First-principles data

We ran harmonic transition-state theory on rev-vdW-DF2 on Al(CH<sub>3</sub>)* → Al* + CH<sub>3</sub>* on Ru(0001) (remark: this method missed its lab check on barriers) and found that its base-10 logarithm of the forward reaction rate constant in s⁻¹ at 200 °C is 3.5, its base-10 logarithm of the forward reaction rate constant in s⁻¹ at 300 °C is 4.9, its base-10 logarithm of the forward reaction rate constant in s⁻¹ at 400 °C is 5.9 and its log10 of the reverse rate constant in s⁻¹ at 300 °C, per site at unit coverages is 7.7.
We ran harmonic transition-state theory on optB88-vdW//rev-vdW-DF2 on Mo(CO)(NO)(ads) → Mo(CO)(ads) + NO(ads) on Mo(110) (remark: the same calculation in rev-vdW-DF2 missed its lab check on barriers; the saddle has no imaginary mode on a rigid slab; an earlier saddle may be higher) and found that its base-10 logarithm of the forward reaction rate constant in s⁻¹ at 200 °C is 4.8, its base-10 logarithm of the forward reaction rate constant in s⁻¹ at 300 °C is 6.2, its base-10 logarithm of the forward reaction rate constant in s⁻¹ at 400 °C is 7.1 and its log10 of the reverse rate constant in s⁻¹ at 300 °C, per site at unit coverages is 10.0.